DFT results

AuPN2 (I-42d, no. 122), (111) surface by r²SCAN (remark: may be polar) → specific surface energy 0.75 J/m^2